Computed values

* BaAl$_2$Sn$_2$ in I4/mmm: DFT (PBEsol) room-temperature resistivity 38 μΩ·cm
* Ga6AlAsSb6 in Imm2, +1% uniaxial strain along [100], other dimensions held: DFT (r2SCAN) softest optical mode frequency at q = 0 (negative if unstable) 41.18 cm-1
* W$_2$Se$_3$Te in P-6m2: rVV10 modulus of rigidity (Hill average) 32.70 GPa, Young's modulus E in the Hill approximation 80.18 GPa, c$_{11}$ 162.6 GPa, c$_{12}$ 33.99 GPa, c$_{13}$ 14.04 GPa
* half-Heusler ScPdBi: DFT (r2SCAN) (remark: without LO-TO splitting) highest-frequency Γ mode without LO–TO splitting 193 cm-1